Simulation summary

## Mn2NiAuSb2 (No. 160), neutral antisite Au on the Ni sublattice, 24-site supercell
LDA results
electronic density of states near the Fermi level (within about 0.4 eV): 0.416 states/eV per atom
near-E_F spin polarization: -16.27 %
total spin magnetic moment of the cell: 35.21 μ_B
max. atomic spin moment m_s: 4.082 μ_B

## Si4Ge3Sn (No. 156)
GFN1-xTB (tight binding) results
electronic density of states near the Fermi level (within about 0.4 eV): 0.144 states/eV per atom

## hexagonal NbB2, C atom occupying a B lattice site, 12.5% C doping, +1.2% biaxial strain in the (0001) plane
LDA results
electronic density of states near the Fermi level (within about 0.4 eV): 0.367 states/eV per atom

## WVN2 (No. 194), neutral W-site vacancy, 32-site supercell
GGA-PBEsol results
electronic density of states near the Fermi level (within about 0.4 eV): 0.255 states/eV per atom

## MoCoSi (No. 216), neutral antisite Si on the Mo sublattice, 24-site supercell
GGA-PBEsol results
remark: doubtful
electronic density of states near the Fermi level (within about 0.4 eV): 0.887 states/eV per atom

## NiAs-type CrTe, (11-20) surface, 4.0 Å thin film
GGA-PBEsol results
electronic density of states near the Fermi level (within about 0.4 eV): 0.883 states/eV per atom
near-E_F spin polarization: 26.66 %
max. atomic spin moment m_s: 3.121 μ_B

## Ba2TaSnO6 (P4/mmm)
LDA results
electronic density of states near the Fermi level (within about 0.4 eV): 0.085 states/eV per atom

## CoNiCu2Al6 (No. 156), Au atom occupying a Cu lattice site (next to 8 Al and 3 Co), 1-in-6 replacement
GGA-PBEsol results
electronic density of states near the Fermi level (within about 0.4 eV): 0.237 states/eV per atom

## AuZnP3 (No. 12)
GGA-PBE results
electronic density of states near the Fermi level (within about 0.4 eV): 0.260 states/eV per atom

## Ti3Ta2NbC6 (No. 12)
GGA-PBEsol results
electronic density of states near the Fermi level (within about 0.4 eV): 0.314 states/eV per atom

## HfZr3N4 (Imm2), Cl substituting for N (next to 2 Hf and 4 Zr), 25% Cl
GGA-PBEsol results
electronic density of states near the Fermi level (within about 0.4 eV): 0.395 states/eV per atom

## In3AsP2 (No. 99)
r²SCAN results
electronic density of states near the Fermi level (within about 0.4 eV): 0.350 states/eV per atom

## L12-ordered Fe3Pt, neutral Fe-site vacancy (site 1 of 2), 32-site supercell
GGA-PBEsol results
electronic density of states near the Fermi level (within about 0.4 eV): 1.132 states/eV per atom
near-E_F spin polarization: -34.72 %
total spin magnetic moment of the cell: 63.52 μ_B
max. atomic spin moment m_s: 2.678 μ_B

## CoNi3Si8 (No. 47), neutral Co self-interstitial, 24-site supercell
GGA-PBE results
electronic density of states near the Fermi level (within about 0.4 eV): 0.196 states/eV per atom

## Ti2SiGe (No. 12), neutral antisite Si on the Ti sublattice, 28-site supercell
r²SCAN results
electronic density of states near the Fermi level (within about 0.4 eV): 0.543 states/eV per atom

## ScTaB4 (No. 47), neutral H at an interstitial site, 24-site supercell
GGA-PBEsol results
electronic density of states near the Fermi level (within about 0.4 eV): 0.139 states/eV per atom